First-principles data

Formula	Symmetry	System	Functional	Remark	Result
free-standing monolayer 2H-MoSe2	-	-	r²SCAN+rVV10	such values missed their lab check	E_VBM − E_vac -5.58 eV
chlorine substituting for oxygen in amorphous indium zinc oxide with In:Zn = 2:1	-	site average	HSE06 (relaxed in HSE06)	a learned potential made the glass; not checked against measurements; some sites trap no further electrons; some of its traps are shallow in r2SCAN, and may ionise in a larger cell	(+/-) level's depth below the conduction band minimum -1.05 eV
Nb (niobium)	Im-3m, #229	substitutional Ru impurity	r²SCAN + defect scattering theory	-	specific residual resistivity (dilute limit) 1.50 μΩ cm per at.%
decomposition of adsorbed Al(CH3CH(CH2)CH3)F to adsorbed AlF and CH3CH(CH2)CH3 on the Al/Rh termination of RhAl(110)	-	-	RPBE//rev-vdW-DF2	this method puts whole depositions too far uphill	ΔE_rxn (species adsorbed separately) 0.27 eV
Nb2N (diniobium nitride)	P-31m, #162	Co interstitial	RPBE on r²SCAN geometries	not checked against measurements	Co defect formation energy (reference: elemental bulk Co) 3.39 eV
heavily doped Ge (Fd-3m) with Bi substituting for 1.56% of the host atoms (6.8×10²⁰ cm⁻³)	-	ordered neutral dopants, r2SCAN lattice parameters of the pristine host, site symmetry -43m	r²SCAN	not checked against measurements	mean bond distance between the bismuth atom and its first neighbours 2.692 Å; off-site displacement of the bismuth atom 0.00 Å; average bond length of the replaced host atom before doping 2.458 Å
amorphous ternary oxide containing indium and zinc in a mole ratio of 1 to 2	-	Zn atom (bonded to 4 O; 2.65 Å from the defect) at interstitial H (charge +1; as a hydroxyl; nearest metals Zn at 2.4 Å, Zn at 2.6 Å, Zn at 2.6 Å, Zn at 2.6 Å and Zn at 2.7 Å)	r²SCAN	such values missed their lab check; a learned potential made the glass; the structure isn't a minimum in HSE06	zinc-67 quadrupolar coupling C_Q -9.9 MHz; EFG asymmetry parameter η 0.78
isolated neutral Ga–Cd atom pair	-	most stable electronic state found, plus sign indicates excess positive charge on the Cd side	scalar-relativistic r²SCAN	-	dipole moment μ at an interatomic distance of 1.3 Å 0.08 D; dipole moment μ at an interatomic distance of 1.4 Å 0.24 D; dipole moment μ at an interatomic distance of 1.5 Å -0.11 D; dipole moment μ at an interatomic distance of 1.6 Å 0.05 D; dipole moment μ at an interatomic distance of 1.8 Å 0.31 D; dipole moment μ at an interatomic distance of 2 Å 0.49 D
otherwise clean Si(001)-2×1 with one C atom at the nearest like top-layer site not bonded to the site	-	reaction SiH2Cl* → SiHCl* + H* (decomposition of an adsorbed fragment; the group's H moves to a surface Si atom that is three or more bonds from its site, and its Si atom bonds to a surface C atom that is two bonds from its site) at the two atoms of one dimer (Si-SiH2Cl and Si-Cl), 2.36 nm² surface cell	RPBE//r²SCAN+rVV10	not checked against measurements; the reference surface relaxed to a lower form	energy of reaction -0.19 eV; reaction energy to the product, at the best site found -0.58 eV
β-Si3N4	P63/m	interstitial Fe, net spin 3 μB at charge +1 and 2 μB at charge 0	DD-r²SCAN	such values missed their lab check	relaxation energy in charge state +1, from the equilibrium geometry of charge state 0 0.56 eV; S (q = +1, from the q = 0 geometry) 6.1; accepting-mode phonon energy ħΩ for charge state +1, along the +1/0 configuration coordinate 78 meV; relaxation energy in charge state 0, from the equilibrium geometry of charge state +1 0.53 eV; S (q = 0, from the q = +1 geometry) 6.0; accepting-mode phonon energy ħΩ for charge state 0, along the +1/0 configuration coordinate 75 meV
F2 on bare CoSi2(111) terminated by a Si-Co-Si trilayer	-	coverage 0.91 per nm², reacted: split into 2 × F (on Si), 1 F-F bond opened	r²SCAN+rVV10	-	d_min(F_ads-Si_surf) 1.60 Å
amorphous multicomponent oxide with In, Ga and Zn cations in a mole ratio of 1:3:6	-	O atom (bonded to 2 Ga and 1 Zn; 3.46 Å from the defect) at an O vacancy holding two H (charge +2; as one H on metal and a hydroxyl; the missing O was bonded to 1 Ga and 3 Zn; nearest metals Ga at 1.8 Å, Zn at 2.1 Å, Zn at 2.3 Å, Zn at 2.8 Å and Zn at 3.3 Å)	LAK on r²SCAN geometries	such values missed their lab check; a learned potential made the glass; the structure isn't a minimum in HSE06	NQCC C_Q for ¹⁷O 5.19 MHz
bare Ir(111)	-	Cr atom (in C4CrO4; bonded to 4 C, and to 3 Ir of the surface) of reacted Cr(CO)6 (split into C4CrO4 (on Ir) and 2 × CO (on Ir)), coverage 0.98 per nm²	r²SCAN ΔSCF on r²SCAN+rVV10 geometries	not checked against measurements; other products may be lower; less sure for a transition metal in a compound	chromium 2p3/2 core-electron binding energy shift (ΔCEBE) from Cr bonded to 6 C in gaseous Cr(CO)6, after addition of the work function of the surface without adsorbate -2.32 eV; initial-state Cr 2p3/2 binding energy shift (vs. Cr bound to 6 C in gaseous Cr(CO)6, work function of the adsorbate-free surface added) 0.41 eV; core-hole relaxation component of the chromium 2p3/2 binding energy shift relative to Cr bonded to 6 C in an isolated Cr(CO)6 molecule, vacuum-aligned by adding the work function of the adsorbate-free slab -2.73 eV
GaN (P63mc) with Zn on 2.08% of the Ga sites (9.2×10²⁰ cm⁻³)	-	periodic array of neutral dopants, at the undoped r2SCAN lattice, no spin-orbit coupling	HSE06 on r²SCAN geometries	not checked against measurements	E_VBM − EF 0.121 eV; E_CBM − EF 3.217 eV
gas-phase ion-pair formation e⁻ + Ir(MeCp)(CO)2 → Ir(MeCp)(CO)⁻ + CO⁺ + e⁻	-	-	B2GP-PLYP-D3(BJ)//ωB97X-D3(BJ)	not checked against measurements	thermochemical threshold at 0 K 15.48 eV
substitutional F at the Ni site 4.3 Å below the Al-terminated NiAl(100) surface	-	structural relaxation displaces fluorine from the site	rev-vdW-DF2	this method missed its lab check on pure metals; the clean slab may be magnetic	energy to replace nickel with fluorine, using ferromagnetic solid nickel and gas-phase HF minus ½ H2 as reservoirs 1.43 eV
non-crystalline TiO2 with 4.1 surface OH groups per square nanometer	-	aniline adsorbed, 1.46 nm² supercell	HSE06-D3(BJ)//r²SCAN+rVV10	not checked against measurements; one patch of a glass that a learned potential made	molecular adsorption energy (negative if bound) -1.45 eV
Pd impurity at the fcc-Cu Σ13(320)[001] STGB	-	0.69 nm² per solute atom	r²SCAN	not checked against measurements	energy change on moving the solute from a substitutional site in bulk Cu to the free-surface site where cleavage leaves it -0.08 eV
silicon-I	-	Cr–B complex (Cr(i)–B(Si)), charge 0, spin 5/2, about C3v symmetry, nucleus: Si with 4 Si at 2.35 to 2.36 Å, 4.61 Å from the atom with the most spin, mean of 3 alike	HSE06	the isotropic part lacks core polarization	eigenvalue of A(²⁹Si) closest to zero -2.80 MHz; median-magnitude eigenvalue of A(²⁹Si) -2.96 MHz; ²⁹Si HF tensor principal value Aii (largest in magnitude) -3.53 MHz
gaseous niobium pentachloride (NbCl5)	-	Nb atom (bonded to 5 Cl), gas phase, single molecule	r²SCAN+rVV10	-	minimum Nb–Cl bond length 2.27 Å; distance from Nb to its farthest bonded Cl neighbor 2.32 Å
ClF3 adsorbed on amorphous Al2O3 with 7.2 OH per nm²	-	coverage 0.90 per nm², intact	HSE06-D3//r²SCAN+rVV10	not checked against measurements; one small patch, and a learned potential made the glass; the surface is metastable, as it has a lower form; at best metastable, as a reacted form is lower in r2SCAN+rVV10	ΔE_ads (negative means binding) -0.88 eV
non-crystalline SiO2 with 4.1 surface OH groups per square nanometer	-	Mo(C6H6)2 adsorbed on a full inhibitor layer of acetic acid (bound by AcOH + OH* → C2H3O2* + H2O; 3.4 per nm²), less one molecule per cell,, 1.45 nm² supercell	transition-state theory on optB88-vdW//r²SCAN+rVV10	not checked against measurements; a structure isn't fully relaxed; one patch of a glass that a learned potential made; the slab has a lower form; with estimated vibrations	Arrhenius parameter Ea of molecular desorption at 250 °C 0.67 eV; log10 of the molecular desorption rate constant in s⁻¹ at 150 °C 8.4; log10 of the molecular desorption rate constant in s⁻¹ at 250 °C 9.9; log10 of the molecular desorption rate constant in s⁻¹ at 350 °C 11.0
melt-quenched amorphous InGaZnO4 (quench rate 270 K/ps)	-	Zn atom (bonded to 4 O; 3.20 Å from the defect) at an O vacancy (charge +2; the missing O was bonded to 1 In, 1 Ga and 1 Zn; nearest metals Zn at 1.7 Å, In at 2.1 Å, Ga at 2.9 Å, Zn at 3.2 Å and Zn at 3.5 Å)	LAK on r²SCAN geometries	such values missed their lab check; a learned potential made the glass; includes a lasting rearrangement of the glass	zinc-67 quadrupolar coupling C_Q -25.4 MHz
aqueous [In(C6H5O)(H2O)5]²⁺	-	octahedral, singlet, ligand bound by 1 phenolic O; ligand, in any protonation state: phenolate	B3LYP-D4/C-PCM with no outer waters	-	highest ν_harm 3799 cm^-1
RuAl (ruthenium aluminide)	Pm-3m, #221	step running along the [1-10] direction on the (110) facet, unreconstructed single-layer step, vicinal (3 3 -1) surface, terrace width 8.9 Å, second most stable edge termination in PBEsol at mid-range chemical potentials, lowest-coordinated atom Ru (CN 7), deficit of 0.5 Al atoms per period relative to bulk and terraces	LDA on rescaled PBEsol geometries	such dipoles came out smaller than the few measured ones	electric dipole moment of one repeat length of step (positive for work function change ΔΦ < 0) -0.012 D
ordered Hf0.5Zr0.5O2	Pc, #7	Ge substitutional on Hf, alloy with ordered site occupancies, energetically preferred defect structure taken separately for each charge	r²SCAN	not checked against measurements	lowest principal elastic dipole moment at charge 0 (positive sign: defect expands the lattice) -7.4 eV; median of the three elastic dipole tensor eigenvalues for the defect with charge 0 (positive when the crystal tends to expand) -3.5 eV; highest principal component of the elastic dipole tensor, P_max (charge state 0, positive for expansion of the host) 6.5 eV
Mg impurity in a Σ3 [1-10](112) symmetric tilt boundary of FCC Al	-	sitting substitutionally on Al positions, solute excess counted as 5.12 solute atoms per nm²	r²SCAN + Landauer transport	this method missed its lab check on pure metals' clean boundaries; the solute changed the boundary's structure; may not be converged	change in specific resistance relative to the clean grain boundary 0.014 fΩ m²; RA 0.353 fΩ m²; average reflection probability R 33.3 %; ballistic Landauer conductance per unit area 0.9446 ×10¹⁵ S/m²
the reaction CH3CNCH3* → CH3CNCH2* + H* on Ni/Si-terminated NiSi(111)	-	-	optB88-vdW//rev-vdW-DF2	not checked against measurements	ΔE_rxn (species adsorbed separately) 0.11 eV
gaseous V(NMe2)2	-	name: bis(dimethylamido)vanadium	ωB97M-V//ωB97X-D3(BJ)	-	multiplicity of the electronic ground state 4
the gas-phase dissociative ionization e⁻ + iPrOH → OiPr + H⁺ + 2 e⁻	-	parent molecule: isopropanol	PBE0-D3(BJ)//ωB97X-D3(BJ)	-	thermochemical threshold at 0 K 17.91 eV
Ge-O bond breaking by HF(aq) in a cluster model of germanium (GeH2(GeH3)-OH)	-	3 added explicit waters, c(etchant) = 1 mol/L, along the associative path	ωB97M-V/SMD//B3LYP-D4	this method missed its lab check; the change with temperature is unreliable	ΔG‡ at 80 °C (maximum rise in G from the reactants or any prior minimum) 76.1 kJ mol⁻¹; common logarithm of the transition-state theory (TST) rate per bond per second in 1 molar etchant at 80 °C 1.6
the gas-phase reaction MoO2Br2 + Si(NH2)(OSiH3)3 → MoO(NHSi(OSiH3)3)(OH)Br2	-	second reactant: a molecular model of an amino group on oxide; surface modeled: silicon oxynitride	transition-state theory with Eckart tunneling on PW6B95-D3(BJ)//ωB97X-D3(BJ)	not checked against measurements; another of the model's groups binds in the highest saddle, which may lie too low	log₁₀ of the rate coefficient in cm³ molecule⁻¹ s⁻¹ at 100 °C in the high-pressure limit -27.9; log₁₀ of the rate coefficient in cm³ molecule⁻¹ s⁻¹ at 200 °C in the high-pressure limit -25.9; log₁₀ of the rate coefficient in cm³ molecule⁻¹ s⁻¹ at 300 °C in the high-pressure limit -24.5; log₁₀ of the rate coefficient in cm³ molecule⁻¹ s⁻¹ at 400 °C in the high-pressure limit -23.5